Compound & Space group & Theory & Result \\
\hline
La₃TaPd₁₂ & P4/mmm & r2SCAN & number of 4d electrons per palladium atom in filled states 9.2; occupied Pd 4d band center relative to the Fermi level -3.16 eV \\
Rb₂NpPuSe₄ & P2/m & r²SCAN+rVV10 & number of 5f electrons per plutonium atom in filled states 5.3; barycentre of the filled part of the Pu 5f band referenced to the valence band edge E_v -1.06 eV; number of 4p electrons per selenium atom in filled states 4.7; barycentre of the filled part of the Se 4p band referenced to the valence band edge E_v -2.83 eV \\
TiNb₂B₂ & P4/mbm & r2SCAN & number of 3d electrons per titanium atom in filled states 2.8; occupied Ti 3d band center relative to the Fermi level -1.39 eV; number of 4d electrons per niobium atom in filled states 4.2; occupied Nb 4d band center relative to the Fermi level -2.26 eV; number of 2p electrons per boron atom in filled states 2.5; occupied B 2p band center relative to the Fermi level -3.05 eV \\
Ca₅Au & Pnma & r2SCAN & number of 5d electrons per gold atom in filled states 9.9; occupied Au 5d band center relative to the Fermi level -4.90 eV \\
HfRh₃Al₂ & P4/mmm & r2SCAN & number of 5d electrons per hafnium atom in filled states 2.8; occupied Hf 5d band center relative to the Fermi level -2.81 eV; number of 4d electrons per rhodium atom in filled states 8.4; occupied Rh 4d band center relative to the Fermi level -3.05 eV; number of 3p electrons per aluminum atom in filled states 2.1; occupied Al 3p band center relative to the Fermi level -4.20 eV \\
Sr₂Pt₄CuAs₃ & P-4m2 & r2SCAN & number of 4p electrons per arsenic atom in filled states 3.8; occupied As 4p band center relative to the Fermi level -4.41 eV \\
C₄H₁₀CuN₂O₄ & C2/m & r²SCAN+rVV10 & number of 2p electrons per nitrogen atom in filled states 4.3; barycentre of the filled part of the N 2p band referenced to the valence band edge E_v -6.08 eV; number of 1s electrons per hydrogen atom in filled states 0.5; barycentre of the filled part of the H 1s band referenced to the valence band edge E_v -6.47 eV; number of 3d electrons per copper atom in filled states 9.3; barycentre of the filled part of the Cu 3d band referenced to the valence band edge E_v -2.02 eV \\
Ca₂Rh₄ZnGa₃ & P-4m2 & r2SCAN & number of 4p electrons per gallium atom in filled states 2.3; occupied Ga 4p band center relative to the Fermi level -2.82 eV \\
Ni₇Rh₂Cu₂ & P-1 & r2SCAN & number of 3d electrons per nickel atom in filled states 8.8; occupied Ni 3d band center relative to the Fermi level -2.20 eV; number of 4d electrons per rhodium atom in filled states 8.4; occupied Rh 4d band center relative to the Fermi level -3.07 eV; number of 3d electrons per copper atom in filled states 9.7; occupied Cu 3d band center relative to the Fermi level -3.01 eV \\
Lu₂TiO₅ & C2/c & r2SCAN & number of 2p electrons per oxygen atom in filled states 4.9; barycentre of the filled part of the O 2p band referenced to the valence band edge E_v -2.13 eV \\
CoNiGa2 & P4/mmm & r2SCAN & number of 3d electrons per cobalt atom in filled states 8.0; occupied Co 3d band center relative to the Fermi level -1.88 eV; number of 3d electrons per nickel atom in filled states 8.9; occupied Ni 3d band center relative to the Fermi level -2.24 eV; number of 4s electrons per gallium atom in filled states 1.0; occupied Ga 4s band center relative to the Fermi level -7.85 eV \\
Pd₂PtTe₄ & C2/m & r2SCAN & number of 4d electrons per palladium atom in filled states 9.2; occupied Pd 4d band center relative to the Fermi level -3.43 eV; number of 5d electrons per platinum atom in filled states 8.9; occupied Pt 5d band center relative to the Fermi level -3.81 eV; number of 5s electrons per tellurium atom in filled states 1.9; occupied Te 5s band center relative to the Fermi level -11.93 eV \\